{"formula": "Cs2RbFeF6", "sg": "Fm-3m", "case": "Mn substituting for Fe, 1 in 4", "xc": "hybrid DFT (HSE06)", "remark": "doubtful: it includes the strain energy of another functional's geometry", "substitution energy [eV]": -0.03}
{"formula": "Ca2PN3", "sg": "Cmce, no. 64", "xc": "TM", "remark": "doubtful: it includes the strain energy of another functional's geometry", "ΔHf [eV per atom]": -1.22}
{"formula": "MoTa3S7Se", "sg": "R3m, no. 160", "case": "neutral interstitial N (N(i)), 36-atom cell", "xc": "TASK", "DOS within ~0.4 eV of EF [states/eV per atom]": 0.324}
{"formula": "AlGaSe3", "sg": "Cc", "xc": "DFT (r2SCAN)", "remark": "doubtful", "conduction-band effective mass [m_e]": 0.28}
{"formula": "CuRa2PoO6", "sg": "Fm-3m, no. 225", "case": "neutral Po-on-Cu antisite (PoCu), 40-atom cell", "xc": "DFT (PBEsol)", "DOS within ~0.4 eV of EF [states/eV per atom]": 0.186}
{"formula": "NbS", "sg": "P3m1, no. 156", "case": "Nb-site Mn (MnNb), 1 in 18", "xc": "hybrid DFT (HSE06)", "remark": "doubtful: the cell isn't fully relaxed", "substitution energy [eV]": 0.35}
{"formula": "Sr2SeBr2", "sg": "R-3m", "case": "sheet, 2 layers", "xc": "vdW-DF-C09", "ionisation energy [eV]": 6.87}
{"formula": "Pt2WMo", "sg": "C2/m, no. 12", "xc": "vdW-DF2", "ΔHf [eV per atom]": -0.22}
{"formula": "ZrHf2Ba3O9", "sg": "P-3m1, no. 164", "case": "neutral vacancy on the Ba sublattice (VBa) (site 1 of 2), 45-atom cell", "xc": "DFT (r2SCAN)", "calculated largest energy gap near the Fermi level [eV]": 4.094, "calculated occupied-unoccupied gap [eV]": 0.000}
{"formula": "AlCuNiZr", "sg": "F-43m, no. 216", "xc": "PET-OMat-S (machine-learned potential)", "volume [Å³ per atom]": 14.7}
{"formula": "Au2IrSc", "sg": "P4/mmm, no. 123", "case": "neutral Ir-on-Au antisite (IrAu), 32-atom cell, from the pure elements", "xc": "DFT (LDA)", "remark": "doubtful: it includes the strain energy of another functional's geometry", "energy of formation [eV]": 0.17}
{"formula": "Ni2YB2C", "sg": "I4/mmm, no. 139", "case": "(100) facet, 5.3 Å film", "xc": "MACE-MPA-0 (machine-learned potential)", "surface energy per unit area [J m-2]": 1.99}
{"formula": "NiTiGe2", "sg": "P4/nmm, no. 129", "xc": "DFT (PBEsol)", "lowest optical phonon frequency at Γ (imaginary shown as negative) [cm^-1]": 95.54}
{"formula": "AuCu2", "sg": "I41/amd", "xc": "MACE-MPA-0 (machine-learned potential)", "volume [Å³ per atom]": 14.1}
{"formula": "RhNb", "sg": "P4/mmm, no. 123", "case": "Rh-site Ag (AgRh), 1 in 16", "xc": "DFT (r2SCAN)", "remark": "doubtful", "substitution energy [eV]": 1.46}
{"formula": "HfZr7V6Fe6W4", "sg": "R3m", "xc": "DFT (r2SCAN)", "theoretical density [g/cm3]": 9.288, "⟨dNN⟩ [Å]": 2.714, "lattice parameter a [Å]": 5.164, "lattice parameter c [Å]": 50.93, "mean Zr–neighbor distance (16 nearest neighbors) [Å]": 3.070, "mean Hf–neighbor distance (16 nearest neighbors) [Å]": 3.055}
{"formula": "Cu6Ba2P3", "sg": "P-62m, no. 189", "case": "(10-10) facet, 13.3 Å film", "xc": "r2SCAN+SOC", "electron work function [eV]": 2.46}
{"formula": "Bi2Sc2Sb2Te9", "case": "two-dimensional structure", "xc": "hybrid DFT (HSE06)", "EA [eV]": 4.06}
{"formula": "K3Mg2ZnAs3O12", "sg": "C2", "xc": "hybrid DFT (HSE06)", "excess enthalpy over a mechanical mixture of I-4 KMgAsO4 and I-4 KZnAsO4 [meV atom⁻¹]": -0.009}
{"formula": "YSrSe2F", "sg": "P4/nmm, no. 129", "case": "(100) facet, 10.1 Å film", "xc": "DFT (PBEsol)", "electron work function [eV]": 4.35}
{"formula": "SnZr2HfSe8", "sg": "P-3m1, no. 164", "case": "Hf-site Nb (NbHf), 1 in 4", "xc": "rVV10", "remark": "doubtful", "substitution energy [eV]": 1.89}
{"formula": "TiZrN", "sg": "C2/m, no. 12", "case": "(010) facet, 9.5 Å film", "xc": "HSEsol", "remark": "doubtful: it includes the strain energy of another functional's geometry", "surface energy per unit area [J m-2]": 2.50}
{"formula": "Ge3Te4", "sg": "R-3m, no. 166", "case": "Ge-site Co (CoGe) (site 1 of 2), 1 in 12", "xc": "rVV10", "DOS within ~0.4 eV of EF [states/eV per atom]": 0.522}
{"formula": "RbCsTeSe", "sg": "P3m1, no. 156", "case": "neutral vacancy on the Se sublattice (VSe), 36-atom cell, from the pure elements", "xc": "DFT (r2SCAN)", "remark": "doubtful: it includes the strain energy of another functional's geometry", "energy of formation [eV]": 0.76}
{"formula": "CoIr3", "sg": "P-6m2, no. 187", "case": "Ir-site Pd (PdIr) (next to 12 Ir), 1 in 27", "xc": "rMS-RPBEl", "remark": "doubtful: it includes the strain energy of another functional's geometry", "substitution energy [eV]": 0.31}
{"formula": "VRb2F2Cl4", "sg": "C2/m, no. 12", "xc": "CHGNet 0.3.0+D3(BJ) (machine-learned potential)", "lowest optical phonon frequency at Γ (imaginary shown as negative) [cm^-1]": 33.30}
{"formula": "Fe6MgGe6", "sg": "P6/mmm, no. 191", "case": "(10-11) facet, 3.8 Å film", "xc": "DFT (r2SCAN)", "DOS within ~0.2 eV of EF [states/eV per atom]": 0.606, "spin polarization P close to the Fermi level [%]": -11.69, "largest on-site spin moment [Bohr magnetons]": 2.993}
{"formula": "L12 InNi3", "xc": "DFT (r2SCAN)", "volume [Å³ per atom]": 12.7}
{"formula": "RhAsTe", "sg": "Pca21, no. 29", "case": "(100) facet, 9.2 Å film", "xc": "GW (G₀W₀@r2SCAN)", "remark": "doubtful", "calculated energy band gap [eV]": 0.57}
{"formula": "MoTaTe4", "case": "Te-site Bi (BiTe) (site 2 of 4) in a sheet, 1 in 24", "xc": "DFT (r2SCAN)", "DOS within ~0.4 eV of EF [states/eV per atom]": 0.368}
{"formula": "AlInCu2S4", "sg": "Fmm2, no. 42", "xc": "DFT (r2SCAN)", "volume [Å³ per atom]": 19.7}
{"formula": "ZnHgSeTe", "sg": "P1, no. 1", "xc": "hybrid DFT (HSE06)", "calculated largest energy gap near the Fermi level [eV]": 0.801, "calculated occupied-unoccupied gap [eV]": 0.801}